First-principles data

Compound, Space group, Method, Calculated band gap [eV]
Zn2HfTiN4, "Pm, monoclinic", DD-RSH-CAM with spin-orbit coupling, 2.88
CsZnP, "P63/mmc, hexagonal", r2SCAN+rVV10, 0.62
CoUTe2, "P4/nmm, tetragonal", DFT (r2SCAN), 0.00
KSrTaO4, "I4mm, tetragonal", hybrid DFT (HSE06), 3.52
BaBe2Si2O7, Pmn21, hybrid DFT (HSE06), 7.64
InAlS3, "P63mc, hexagonal", hybrid DFT (HSE06), 2.67
Ag9GaS6, "P213, cubic", hybrid DFT (HSE06), 1.46
Sr2CeO4, Pbam, DFT (r2SCAN), 2.54